First-principles data

1. germanium (100)-(2×1) with a single chlorine on each dimer atom, etch step Br(g) → Br (on the site's own Ge), with none of the surface's bonds parted (the first reaction of Br• near the Ge-Ge dimer bond of (*Ge)2(*GeCl)GeCl), 1.28 nm² slab cell: rev-vdW-DF2//r2SCAN+rVV10 (remark: not checked against measurements; without the halogen atom's spin-orbit coupling) reactant adsorption energy before reaction (negative means binding) -0.31 eV
2. amorphous oxide of In and Ga in the atomic ratio 1:1, O atom (neighbours Ga at 1.83 Å (which has 3 O), Ga at 1.86 Å (4 O), In at 2.31 Å (6 O); 2.58 Å from the defect) at an O vacancy holding one H (charge -1; as H on metal; the missing O was bonded to 1 In and 2 Ga; nearest metals Ga at 1.7 Å, In at 2.0 Å, Ga at 3.0 Å, Ga at 3.5 Å and Ga at 3.5 Å): r²SCAN (remark: such values missed their lab check; a learned potential made the glass; it may ionize in a larger cell; metals trap two of the electrons, and in HSE06 such forms are almost never as stable as charge +1; includes a lasting rearrangement of the glass) oxygen-17 quadrupolar coupling C_Q 5.05 MHz, electric field gradient asymmetry parameter 0.38
3. shorted MIM capacitor with a wurtzite Al0.67Sc0.33N(0001) dielectric and Mo(110) electrodes, 8 cation planes thick, ordered alloy with zigzag chains of the rarer cation, bcc Mo strained to fit the film, abrupt single-domain model, polarized from bottom to top, with one N vacancy in the layer of cation plane 7 from the bottom, one per 83 Å², neutral cell: r2SCAN+rVV10 (remark: not checked against measurements; includes a slide or shear of the stack) E_f(vacancy) (vs. N2 at 0 K, uncorrected) 4.43 eV
4. diffusion of subsurface N toward the Al-terminated Al3Ti(110) surface, nitrogen overlayer of 5.7 atoms/nm² (4 per cell), most loosely bound atom migrating from its most stable interstitial site in the top 2.15 Å to its most stable adsorption site, others left adsorbed: BEEF-vdW on rescaled rev-vdW-DF2 geometries (remark: not checked against measurements) overall activation energy (no ZPE) 0.26 eV
5. a-InGaZnO (In:Ga:Zn = 3:1:1), Ga atom (neighbours O at 1.83, 1.88, 2.08 and 2.25 Å; H at 1.66 Å; nearest metal In at 3.09 Å; 1.66 Å from the defect) at an O vacancy holding one H (charge +1; as H on metal; the missing O was bonded to 2 In and 1 Ga; nearest metals Ga at 1.8 Å, In at 2.1 Å, In at 2.6 Å, In at 3.2 Å and In at 3.7 Å): LAK on r2SCAN geometries (remark: such values missed their lab check; a learned potential made the glass) NQCC C_Q for Ga-71 21.1 MHz, electric field gradient asymmetry parameter 0.57
6. H2O2-induced oxidation in water of the In–P linkage in an In(OH)2(H2O)–PH2 cluster representing InP, oxidation via a stepwise pathway, no additional explicit solvent water, etchant at 1 M: r2SCAN-D4/SMD//B3LYP-D4 (remark: this method missed its lab check; B3LYP-D4 and ωB97M-V disagree, so the saddle may be misplaced; the metal has fewer neighbors than in many solids, so may react far more easily than its film; the metal may hold too few waters; ωB97M-V's barriers on metals are below measured ones) Gibbs free energy barrier at 25 °C (largest rise from the reactants or any preceding minimum) 92.1 kJ mol⁻¹, decadic logarithm of the Eyring–Polanyi rate per bond in s⁻¹ at 25 °C with etchant at 1 mol dm⁻³ -3.3
7. SiCl2 adsorbate on a bare m-ZrO2(-111) slab, molecular adsorption, coverage 0.75 nm⁻²: ωB97M-V//r2SCAN+rVV10 (remark: not checked against measurements) adsorption energy, negative when adsorption is favourable -3.15 eV
8. solid Ga(C19H36N3)Cl2 (C19H36N3 has SMILES CC(C)N(C(=NC1CCCCC1)[N-]C1CCCCC1)C(C)C), molecular solid in C2/c, primitive cell of 2 formula units, assumed to pack like the corresponding aluminum compound: PBE0-D4//rev-vdW-DF2 (remark: the same calculation in rev-vdW-DF2 missed its lab check on differences between like compounds) ΔE_sub (static, no vibrations) 138.3 kJ mol⁻¹, ΔH_subl at 298 K (est., static energy less 2RT) 133.3 kJ mol⁻¹, D4 dispersion correction to the static sublimation energy 136.5 kJ mol⁻¹
9. In-site Sn with added F close to the a-HfO2/a-In2O3 interface, in the amorphous In2O3, 0.3 Å away from interface 1: HSE06 (remark: one site in one model; shallow levels aren't counted; includes a wider rearrangement of the stack; its depth differs with its charge) equilibrium trap charge state with E_F at E_v of a-In2O3 2 e, stable defect charge for the Fermi level at the bottom of the conduction band of amorphous In2O3 0.00 e
10. monoclinic hafnium oxide, defect pair of a sulfur atom occupying an oxygen lattice site and a lutetium atom occupying a hafnium lattice site, charge +3, on the O site with 3 Hf at 2.04 to 2.14 Å, atom: O with 1 S at 1.58 Å, 1 Hf at 2.21 Å and 1 Lu at 2.33 Å, 1.6 Å from the defect: r²SCAN QTAIM atomic charge of O in the ground state -1.30 e, defect-induced change in the Bader charge on oxygen 0.00 e
11. short-circuited Mo(110)/HfO2(001)/Mo(110) capacitor with a polar Pca2_1 film, 8 cation planes thick, bcc Mo strained to fit the film, abrupt single-domain model, polarization counted from cubic fluorite, polarized from bottom to top, with one O moved from the film's outermost layer into the electrode at the bottom interface, one per 79 Å², neutral cell: PBEsol on r2SCAN+rVV10 geometries (remark: the same calculation in r2SCAN+rVV10 missed its lab check) reaction energy for oxygen transfer from the film into the electrode 2.72 eV
12. gas-phase dissociative ionization e⁻ + Pt(CO)3(PMe3) → Pt(CO)2(PMe3)⁺ + CO + 2 e⁻: ωB97M-V//ωB97X-D3(BJ) (remark: not checked against measurements) E_th (thermochemical, 0 K) 7.64 eV
13. gaseous Mo(CH3O)3Cl: PW6B95-D3(BJ)//ωB97X-D3(BJ) (remark: the singlet is spin-contaminated, so the true gap may be twice this) singlet–triplet gap (E_S − E_T) 34.4 kJ mol⁻¹
14. a-InGaZnO (In:Ga:Zn = 2:3:1), In atom (bonded to 5 O at 2.05 to 2.11 Å), quenched structure 6, no defects: LAK on r2SCAN geometries (remark: such values missed their lab check, which had only other elements; a learned potential made the glass) C_Q (e²qQ/h) of ¹¹⁵In 198 MHz
15. β-Si3N4(10-10) (NH2: 4.5 nm⁻², NH: 4.5 nm⁻²), etch step (*N)2SiF2 + HCl(g) → (*N)SiClF2 + *NH (HCl breaking the Si-N back bond; once the site has reacted with 1 HF), A_cell = 1.32 nm²: r2SCAN+rVV10 (remark: this method missed its lab check on barriers; a higher saddle may lie on the way; the saddle covers only a later part of the step) TS energy relative to isolated reactants 1.11 eV
16. gas-phase dissociation Te(OH)(OtBu) → Te(OH) + OtBu: r2SCAN-D4//ωB97X-D3(BJ) (remark: not checked against measurements) dissociation energy at 0 K 2.31 eV
17. scandium trialuminide (space group No. 221), Zn randomly substituted for Al, 2.9 defects per 100 lattice sites, i.e. 4% of the Al sublattice, static lattice, directionally averaged: PBEsol + Kubo-Greenwood (remark: the extrapolation to zero broadening is over 20% unsure) residual resistivity ρ_0 2.9 μΩ·cm, ρ_res/c (c = defect concentration) 1.0 μΩ cm per % of sites
18. MgZnO2 (Pmc21) with Mo replacing 12.5% of the Zn atoms, i.e. 2.6×10²¹ Mo atoms per cm³, ordered-alloy crystal, periodically repeated neutral dopant, fixed undoped r2SCAN cell, mirror-only (m) site, no spin–orbit coupling: TASK on r2SCAN geometries (remark: not checked against measurements; the host is distorted throughout the cell; another form is close in energy, and other methods may prefer it; the valence band edge is ill-defined) energy of the lowest majority-spin VBM-derived level relative to the undoped VBM -0.548 eV, spectral weight (SW) of the lowest-energy majority-spin level arising from VBM splitting 13 %, energy of the second-lowest majority-spin VBM-derived level relative to the undoped VBM -0.070 eV, majority-spin spectral weight carried by the second-lowest level arising from the splitting of the valence band maximum (VBM) 39 %
19. bare Si0.5Ge0.5(100), with buckled dimers (p(2×2)), etch step (*Ge)(*Si)(*SiI)GeI → (*Ge)(*Si)GeI2 + *Si (I moving from its neighbour; once the site has reacted with 1 I2), 1.22 nm² cell: r2SCAN+rVV10 (remark: one random arrangement of the alloy; other bonds change too; the saddle covers only a later part of the step) Ge-I distance at the transition state (a bond that the reaction forms) 2.62 Å, scissile Si–I bond length in the transition structure 3.23 Å
20. amorphous Al2O3 on amorphous SiO2, added F atom (bonded to 1 Si at 1.70 Å and 1 Al at 1.82 Å with an angle of 112°; 0.6 Å into the amorphous Al2O3 from the interface) at an O vacancy with added 2 F (charge 0; 0.2 Å into the amorphous Al2O3 from the interface) in a stack: PBEsol ΔSCF on HSE06 geometries (remark: atoms' shifts narrowly missed their lab check; one small model of the interface) F 1s peak position (binding energy, amorphous Al2O3 VBM at zero, calibrated to one experimental peak) 686.52 eV
21. the reaction Ni(dmap)2* → Ni(dmap)* + dmap* on Ni/Si-terminated NiSi(111) precovered with 2.6 N(CH3)2 per nm², 1.54 nm² cell, dmap: 1-dimethylamino-2-propoxide: r2SCAN+rVV10//rev-vdW-DF2 (remark: the same calculation in rev-vdW-DF2 missed its lab check on clean surfaces' barriers; the layer rearranges into a higher form than its reference, and a lower one may exist; the clean surface was searched harder than the layer) change in transition-state energy from the clean surface, with both energies relative to the gas 2.14 eV
22. dissociation of adsorbed Si3H8 into adsorbed SiH3SiHSiH3 and adsorbed H on Ni-terminated δ-Ni2Si(100), axes ordered b < a < c, at a PF3 precoverage of 2.9 nm⁻², slab cell with a surface area of 1.05 nm²: harmonic transition-state theory on RPBE//rev-vdW-DF2 (remark: the layer rearranges into a higher form than its reference, and a lower one may exist; an adsorbate has partly split; it may split as it lands) decadic logarithm of the forward rate coefficient in s⁻¹ at 200 °C 12.3, decadic logarithm of the forward rate coefficient in s⁻¹ at 300 °C 12.5, decadic logarithm of the forward rate coefficient in s⁻¹ at 400 °C 12.6
23. reaction Ru(Me-amd)2(CO)2* → Ru(Me-amd)2(CO)* + CO* on Ru(0001) precovered with 5.0 H per nm², 1.59 nm² cell, Me-amd: N,N'-dimethylacetamidinate: harmonic transition-state theory on r2SCAN+rVV10//rev-vdW-DF2 (remark: the same calculation in rev-vdW-DF2 missed its lab check on clean surfaces' barriers; the search may have missed a lower arrangement of the layer; may be too fast, as any rise to the separated fragments isn't counted) decadic logarithm of the forward rate coefficient in s⁻¹ at 200 °C 10.6, decadic logarithm of the forward rate coefficient in s⁻¹ at 300 °C 11.1, decadic logarithm of the forward rate coefficient in s⁻¹ at 400 °C 11.5
24. the gas-phase abstraction Ru(MeCp)2 + CH3 → Ru(cyclo[C(CH2)CHCHCHCH])(MeCp) + CH4: transition-state theory with Eckart tunneling on PBE0-D3(BJ)//ωB97X-D3(BJ) (remark: not checked against measurements) log10 of the high-pressure-limit rate constant (cm³ molecule⁻¹ s⁻¹) at 100 °C -15.7, log10 of the high-pressure-limit rate constant (cm³ molecule⁻¹ s⁻¹) at 200 °C -15.2, log10 of the high-pressure-limit rate constant (cm³ molecule⁻¹ s⁻¹) at 300 °C -14.8, log10 of the high-pressure-limit rate constant (cm³ molecule⁻¹ s⁻¹) at 400 °C -14.5
25. Si(100)-(2×1), with one H on each dimer atom, band of the bend of CH bonded to two C (mixed with the C-C stretch of CH bonded to two C; the 4th highest in wavenumber of 9 such; one mode per cell) at the reacting site after the step Si-H* + SiPh(OMe)3 → Si-SiPh(OMe)2* + MeOH, 1.2 nm² cell: PBEsol (remark: not checked against measurements; the product may have lower forms) surface-normal component of the infrared intensity per cell 0.5 km/mol
26. RuAl(110)-supported W_6 cluster (bare support), most stable structure located, not reacted with the substrate: r2SCAN+rVV10 (remark: this method missed its lab check; the program warned about an electronic state; the slab's magnetism may be an artefact) energy gain per atom on clustering of isolated adatoms (positive if clustering is favorable) 0.48 eV, detachment energy of one atom to an isolated adatom 0.47 eV, energy per atom above the bulk-metal reference 1.62 eV, cluster binding energy per atom with respect to atoms in vacuum (> 0 if bound) 6.73 eV, splitting energy into 4-atom + 2-atom adsorbed clusters 1.40 eV, splitting energy into 3-atom + 3-atom adsorbed clusters 1.70 eV
27. interstitial oxygen in amorphous In2O3, site hosting a peroxo group at defect charge 0, each O bound to two In (2.12, 2.20 Å for one and 2.17, 2.21 Å for the other), Fermi level at the bottom of the conduction band, with respect to 1/2 O2: HSE06 (remark: a learned potential made the glass; not checked against measurements, and a related check on crystals missed; one site in one model; includes a lasting rearrangement of the glass) formation energy of the defect in the -2 charge state -0.35 eV
28. Pd2Al3 (space group No. 164), isolated 1.03 nm thick (0001) slab, slab of 10 atomic planes cleaved to leave Al 1.02 Å above the underlying Pd plane on each face, conduction along [1-100] at 300 K: PBEsol on rescaled r2SCAN geometries (remark: not checked against measurements) width-normalized ballistic conductance at ΔE_F = -0.2 eV 8.02 G₀/nm, width-normalized ballistic conductance at ΔE_F = -0.1 eV 7.06 G₀/nm, width-normalized ballistic conductance at ΔE_F = +0.1 eV 7.07 G₀/nm, width-normalized ballistic conductance at ΔE_F = +0.2 eV 7.08 G₀/nm
29. the gas-phase ligand exchange Ti(CH3)2Cp2 + AlCl3 → Ti(CH3)Cp2Cl + Al(CH3)Cl2: ωB97X-D3(BJ) singlet TS entropy relative to isolated reactants (T = 298 K, p = 1 bar) -190.8 J/(mol K), ΔZPE‡ (singlet, relative to separated reactants) 8.0 kJ mol⁻¹
30. gas-phase reaction SiH2Cl2 + H2 → SiH3Cl + HCl: transition-state theory with Eckart tunneling on r2SCAN-D4//ωB97X-D3(BJ) (remark: the same calculation in ωB97M-V missed its lab check on rates) log10 of the high-pressure-limit rate constant (cm³ molecule⁻¹ s⁻¹) at 100 °C -40.3, log10 of the high-pressure-limit rate constant (cm³ molecule⁻¹ s⁻¹) at 200 °C -34.3, log10 of the high-pressure-limit rate constant (cm³ molecule⁻¹ s⁻¹) at 300 °C -30.3, log10 of the high-pressure-limit rate constant (cm³ molecule⁻¹ s⁻¹) at 400 °C -27.5
31. amorphous SiO2 slab with an areal density of 4.1 OH per nm², etch step (*O)SiF3 + HCl(g) + H2O(g) → *OH + H2O(g) + SiClF3(g) (HCl breaking the last Si-O back bond, with H2O as the proton's relay; once the site has reacted with 2 HF), 1.45 nm² cell, Si site starting with 1.56, 1.57 and 1.57 Å bonds to F and one 1.60 Å bond to O: ωB97M-V//r2SCAN+rVV10 (remark: not checked against measurements; one patch of a glass that a learned potential made; one site of one small amorphous model; the surface is metastable, as it has a lower form) reaction energy at infinite separation of both reactants and products 0.38 eV, final-state energy before desorption, relative to the separated reactants -0.32 eV, total desorption energy of both volatile products 0.70 eV
32. the aqueous oxidation of the Si-Ge bond of SiH2(GeH3)-GeH3 (a cluster model of SiGe) by H2O2, 1 further explicit water, etchant at 1 mol/L, an alternative to the lowest path found, multistep oxidation: LC-ωPBE-D3(BJ)/SMD//B3LYP-D4 (remark: this method missed its lab check; ωB97M-V's barriers for Ge and SiGe are far above those from measured etch rates) Gibbs free energy barrier at 25 °C (largest rise from the reactants or any preceding minimum) 153.8 kJ mol⁻¹